* W5Co (Cmmm), at 7.5 GPa: CHGNet 0.3.0 (machine-learned potential) volume 15.1 Å³ per atom
* cubic perovskite PTO: r2SCAN meta-GGA (remark: doubtful: it includes the strain energy of another functional's geometry) formation energy -2.56 eV per atom [measured: PbTiO3 (distorted CaTiO3 type, P4mm): formation enthalpy -286.5 kcal/mol (298 K)]